Computed values

Compound	Space group	Functional	HSE06 mismatch in average coefficient of linear thermal expansion at 300 K against a target of 17 × 10⁻⁶/K [10⁻⁶/K]
magnesium zirconate	R3c	derived from first-order quasi-harmonic phonons in HSE06 (with r2SCAN's k-mesh correction)	9.00